Within r²SCAN, Sr3PtTe4 (Pmma) is found to have a volume of 35.0 Å³ per atom. (AsF3)(BF3) (P21) was studied in r2SCAN+rVV10, where its formation energy equals -2.65 eV per atom.